First-principles data

HSEsol predicts that YInNHS2 in R-3m has a computed E_gap of 3.09 eV.

As measured, GaAs0.75Sb0.25 (alloy, F-43m) has a band gap of 1.08 eV (film, 300 K, photoemission). HSE06 predicts that Ga₄SbAs₃ in P4̄3m, #215 has a computed E_gap of 0.83 eV.

HSE06 predicts that SnGeO₄ in P2/c, #13 has a computed E_gap of 3.53 eV.

r²SCAN predicts that intermetallic TaNbIr in Cmmm, #65 has a computed E_gap of 0.00 eV.

HSE06 gives Gd₃TaO₄N₂ in Cmc2₁, #36 a computed E_gap of 4.20 eV.

HSE06 with spin-orbit coupling gives the palladium hafnium sulfide PdHfS₂ in P3m1, #156 a computed E_gap of 1.38 eV.

HSE06 gives Cu₂ZnSiTe₃S in Cm, #8 a computed E_gap of 1.11 eV.

r2SCAN0 gives Sr₁₅LaAcHf₁₅O₄₈ in P1, #1 a computed E_gap of 6.77 eV.